Calculated properties

Compound & Space group & Case & Theory & Remark & Result \\
\hline
bare Ir(111) & - & band of the Si-Cl stretch of Cl bonded to Ir and Si (mixed with the symmetric Ir-Si stretch of SiH bonded to Cl and two Ir; the higher in wavenumber of 2 such; one mode per cell) at the reacting site before the step SiH2Cl* → SiH2* + Cl* (earlier: SiH2Cl2 dissociates at its bond to Cl), 1.0 nm² cell & r2SCAN+rVV10 & not checked against measurements; one H had left the Si atom beforehand, which the equation doesn't show & infrared intensity per cell for polarization perpendicular to the surface 13 km/mol \\
N-terminated ε-TaN(10$\bar{1}$1) with one Ta atom 3.3 Å below the surface replaced by Zn & - & - & RPBE on rescaled rev-vdW-DF2 geometries & the same calculation in rev-vdW-DF2 missed its lab check on pure metals & E$_{sub}$ (Zn replacing Ta, solid Zn and Ta as references) 3.33 eV \\
SiH$_3$Cl adsorbed on Si-terminated IrSi(011) (axes b < a < c) precovered with 8.9 Cl per nm² & - & 1.57 nm² cell & optB88-vdW//rev-vdW-DF2 & the same calculation in rev-vdW-DF2 missed its lab check on clean surfaces; an adsorbed state may be short-lived & ΔΔE_ads vs. clean surface (positive = weaker binding) 0.09 eV \\
theta-aluminum(III) oxide & - & Hf–vacancy defect pair (Hf$_{Al}$–v$_{Al}$), charge 0, spin 1, on the Al site with 4 O at a mean 1.77 Å and the Al site with 4 O at a mean 1.77 Å, about Cs symmetry, nucleus: O with 3 Al at 1.76 to 1.88 Å, 2.67 Å from the atom with the most spin, mean of 2 alike & r2SCAN on HSE06 geometries & the ground state is unsure; in a test radical the isotropic part was over 25% off the all-electron value & ¹⁷O A$_{iso}$ -1.61 MHz; uniaxial hyperfine constant b of the oxygen-17 nucleus (A∥ = a + 2b) -2.94 MHz \\
α-cristobalite SiO2(101) with 4.9 single silanols per nm² & - & etch step (*O)HfF3 + H2O(g) → *OH + HfF3(OH)(g) (H2O breaking the last Hf-O back bond; once the site has reacted with 2 HF; Hf in place of the reacting Si atom; the site also has a dative bond to *OH), 1.63 nm² cell & r2SCAN+rVV10 & the reference surface relaxed to a lower form; the saddle covers only part of the step & change in outward dipole moment per cell from the initial surface to the transition state -0.12 e Å \\
hydroxylated monoclinic-phase ZrO$_2$($\bar{1}$11) at 4.5 bridging OH per nm² & - & reaction O-Zr(NEt2)3* + H2O → O-Zr(NEt2)2(OH)* + HNEt2 (co-reactant's ligand exchange; following O-H* + Zr(NEt2)4 → O-Zr(NEt2)3* + HNEt2; the grafted Zr is bonded to two O of the surface), 1.33 nm² cell & r2SCAN+rVV10 & not checked against measurements; includes a rearrangement after desorption; other bonds change too & gaseous product desorption energy -0.06 eV \\
bare tetragonal SrTiO3(001), TiO2-ended & - & ordered monolayer of the alcohol C18H38O (R-OH → RO* + H*, R = octadecyl, H* on a surface anion), 4.95 molecules per nm², 3 per cell & rev-vdW-DF2 & this kind of calculation missed its lab check; such changes were mostly too negative; protons moved, so the layer isn't quite the equation's product & work function shift ΔΦ on coating (vacuum-level step, excluding band bending) -0.92 eV \\
the reaction CH3CH2I* → C2H5* + I* on Rh(111) precovered with 1.3 hfac per nm² & - & 1.57 nm² cell, hfac: hexafluoroacetylacetonate & rev-vdW-DF2 & this method missed its lab check on clean surfaces' barriers; any barrier to entering the layer is left out; further bonds break past the saddle & TS energy vs. gas-phase reactant -1.31 eV \\
1st TS of Si-Ge scission in SiGe wet etching (etchant HF, water solvent, cluster model SiH$_2$(GeH$_3$)-GeH$_3$) & - & 4 further explicit waters, etchant at 1 mol/L, associative path; at this point: Si-F forms and 2 H transfers & ωB97M-V/SMD//B3LYP-D4 & - & WBI of the Si–Ge bond to the leaving group 0.84; charge of the central Si in Knizia's intrinsic atomic orbital scheme 0.50 e; IAO partial charge of the leaving germanium atom 0.07 e; Wiberg bond index of the forming Si–F bond 0.21 \\
reaction Ni(CH2CHCH2)(Cp)* → Ni(CH2CHCH2)* + (Cp)* on Al-terminated NiAl(100) & - & - & RPBE//rev-vdW-DF2 & this method puts whole depositions too far uphill & reaction energy for separately adsorbed reactants and products -1.40 eV \\
GaN (gallium mononitride) & - & Os at the Ga position, charge +3, spin 1, about C3v symmetry, nucleus: Ga with 4 N at 1.93 to 2.00 Å, 5.18 Å from the atom with the most spin & r2SCAN on HSE06 geometries & - & ⁶⁹Ga quadrupole coupling constant 16.8 MHz; spin-up minus spin-down electron count in the atom's Voronoi cell 0.000 electrons \\
2H-molybdenum(IV) selenide & - & Bi at the Mo position & r2SCAN+rVV10 & this charge state isn't settled & bismuth Bader net charge at a total defect charge of 0 1.06 e; bismuth Bader net charge at a total defect charge of -1 1.04 e \\
gas-phase reaction InH$_2$Cl + H$_2$ → InH$_3$ + HCl & - & - & transition-state theory with Eckart tunneling on PW6B95-D3(BJ)//ωB97X-D3(BJ) & the same calculation in ωB97M-V missed its lab check on rates & log10 k at 100 °C (high-pressure limit, k in cm³ molecule⁻¹ s⁻¹) -28.8; log10 k at 200 °C (high-pressure limit, k in cm³ molecule⁻¹ s⁻¹) -25.2; log10 k at 300 °C (high-pressure limit, k in cm³ molecule⁻¹ s⁻¹) -22.8; log10 k at 400 °C (high-pressure limit, k in cm³ molecule⁻¹ s⁻¹) -21.1 \\
polar tetragonal (P4mm) PbTiO$_3$(001) slab between the (001) faces of two short-circuited copper electrodes & - & 17 cation planes thick, ending in TiO2, fcc Cu strained to fit the film, abrupt single-domain model & r2SCAN+rVV10 & not checked against measurements & electrode ε$_2$ (lower principal value, matched to film, tensile +) 8.7 %; principal strain ε$_{max}$ of the electrode constrained to the film lattice (negative if compressive) 8.7 % \\
4H-carborundum & - & complex formed by vanadium at the Si position and interstitial H, in its lowest form at each charge & HSE06 & not checked against measurements & relaxation volume at charge +2, Fermi level at the top of the valence band 6.5 Å3; relaxation volume for q = +2, E$_F$ at the CBM 7.3 Å3; biaxial strain coefficient of the formation energy ((001) plane, tensile strain positive) in charge state +2, Fermi energy at the valence-band maximum -253 meV/%; linear coefficient of E$_f$(ε) for uniaxial stress in the [100] direction, ε > 0 in tension, charge state +2, ε$_F$ at the VBM -100 meV/% \\
the reaction Mo(acac)2* + H* → Mo(acac)* + Hacac* on Mo(111) & - & Hacac: acetylacetone (enol), acac: acetylacetonate & RPBE//rev-vdW-DF2 & this method puts whole depositions too far uphill & reaction energy for separately adsorbed reactants and products 0.88 eV \\
amorphous Ga-Zn oxide (Ga:Zn = 1:5) & - & O atom (bonded to 1 Ga and 3 Zn; 3.53 Å from the defect) at interstitial H (charge +1; as a hydroxyl; nearest metals Zn at 2.3 Å, Zn at 2.3 Å, Zn at 2.5 Å, Zn at 2.6 Å and Zn at 2.6 Å) & r²SCAN & such values missed their lab check; a learned potential made the glass & ¹⁷O C_Q 3.43 MHz; asymmetry parameter of the nuclear quadrupole interaction 0.87 \\
single Au adatom on Si(111):CH$_3$ with every top Si atom bearing one CH$_3$ & - & unreacted with the surface & r2SCAN+rVV10 & this method missed its lab check; may include a change of the surface itself; an atom lies within the surface; the intact adatom is only metastable & E$_b$ = E$_{slab}$ + E$_{atom}$ − E$_{slab}$+atom 0.65 eV \\
hexagonal La2O3 & P-3m1 & Ge on La's site next to interstitial H, charge +1, spin 1/2, about Cs symmetry, nucleus: La with 7 O at 2.33 to 2.75 Å and 1 H at 2.88 Å, 4.03 Å from the atom with the most spin, mean of 2 alike & PBEsol on HSE06 geometries & this charge is never the stable one; the isotropic part lacks core polarization & A$_{iso}$(¹³⁹La) 18.0 MHz; b(¹³⁹La) (A∥ = a$_{iso}$ + 2b) 1.64 MHz \\
GaF$_3$(01$\bar{1}$2), fivefold site & - & reaction Ga(PEt3)* + 3 F* → Ga vacancy + GaF3(PEt3)(g) at a top Ga atom (originally bonded to 5 F), 2.01 nm² cell & RPBE//r2SCAN+rVV10 & not checked against measurements; a state may be metastable & desorption energy of the volatile etch product 1.72 eV \\
interstitial H in amorphous In-Ga-Zn oxide (In:Ga:Zn = 1:1:2) & - & 162-atom sample no. 6, Fermi level at the conduction band minimum, against ½H2 & r²SCAN & a learned potential made the glass; the activation energy is too high, to judge by measurements & sum of the lowest formation energy and the long-range migration barrier, charge +1 0.04 eV \\
clean Pd(111) & - & surface Pd atom (bonded to 9 Pd, and to O of the adsorbate; 0.1 Å above the adsorbate-free surface's top heavy atom) beside intact adsorbed MoO2Cl2, coverage 0.95 per nm² & r2SCAN ΔSCF on r2SCAN+rVV10 geometries & its lab check passed, but had no case like this; at best metastable, as a reacted form is lower & E$_B$(Pd 3d5/2) (E$_F$ = 0, calibrated to one experimental line) 335.02 eV; palladium 3d5/2 core-electron binding energy shift (ΔCEBE) from the same level in the substrate -0.07 eV; initial-state contribution to the Pd 3d5/2 core-level shift relative to the substrate peak -0.11 eV; final-state relaxation term in BE(Pd 3d5/2) − BE(substrate Pd 3d5/2) 0.04 eV \\
cation-codoped polar orthorhombic HfO$_2$ containing Si (3.12% of cation sites) and Ce (3.12% of cation sites) & - & stress-free, one quasi-random Hf30SiCeO64 cell, uniform polarization reversal through the tetragonal structure & PBEsol & not checked against measurements; the tetragonal structure is distorted & ferroelectric switching barrier 41.1 meV per formula unit; end-point energy difference of the switching path (final minus initial) at fixed dopant arrangement -5.8 meV per formula unit; spontaneous polarization P$_s$ (half the switched charge along c) 49.1 μC cm⁻² \\
gaseous SnH2I2 & - & name: dihydridodiiodotin & binary-encounter-Bethe (BEB) theory on G0W0 levels//ωB97X-D3(BJ) & not checked against measurements & electron-impact total ionization cross section (TICS) at 10 eV 0.0411 Å²; electron-impact total ionization cross section (TICS) at 12 eV 1.68 Å²; electron-impact total ionization cross section (TICS) at 15 eV 4.92 Å²; electron-impact total ionization cross section (TICS) at 20 eV 9.12 Å²; electron-impact total ionization cross section (TICS) at 30 eV 13.8 Å²; electron-impact total ionization cross section (TICS) at 50 eV 16.1 Å² \\